DFT results

## ordered SnS0.25Se0.25Te0.5 [Pm], at the lattice parameters of Ge4SSeTe2
LDA results
remark: doubtful
D(E) averaged from about 0.2 eV below to about 0.2 eV above EF: 0.064 states/eV per atom

## Cu2ScAlO4 [P-3m1]
PBEsol results
remark: doubtful
direction-averaged hole mass mh (harmonic mean): 1.067 mₑ

## Mg3CdN [Pm-3m]
SevenNet-0 (machine-learned potential) results
softest optical mode frequency at q = 0 (negative if unstable): 97.33 1/cm

## ordered LiNb0.5Ta0.5O3 [R-3], ordered R-3 structure with 100% unlike-atom pairs
SevenNet-l3i5 (machine-learned potential) results
bulk modulus: 82 GPa

## Ce2MnN2Cl2 [I4/mmm]
MACE-MPA-0 (machine-learned potential) results
formation energy per atom: -1.54 eV atom⁻¹

## NbVN2 [Pmm2]
PET-OMat-S (machine-learned potential) results
softest optical mode frequency at q = 0 (negative if unstable): 264.3 1/cm

## MnBi2P2I2 [R-3m], -1.5% biaxial strain in the (0001) plane
LDA results
cell volume per atom: 25.1 Å3/atom

## WRuN2 [P3m1]
PW91 results
D(E) averaged from about 0.4 eV below to about 0.4 eV above EF: 0.538 states/eV per atom

## Ni5AuSn2 [Amm2], -4.5% strain along the [010] axis, no transverse cell relaxation
PET-OMat-S (machine-learned potential) results
energy relative to the unstrained structure: 22.84 meV/atom
axial stress under uniaxial loading (tensile positive): -12.69 GPa

## Bi2ScLuO6 [P3m1]
HSEsol results
computed direct gap Eg,dir: 2.626 eV

## 2H-CuAlO2, external pressure of 15 GPa
PBE+D3(BJ) results
computed direct gap Eg,dir: 2.782 eV

## VReSe4 [P-6m2], at the lattice parameters of MoReSe4
r2SCAN results
D(E) averaged from about 0.2 eV below to about 0.2 eV above EF: 0.509 states/eV per atom
degree of spin polarisation around EF: 20.10 %
maximum atom-resolved spin moment: 0.921 Bohr magnetons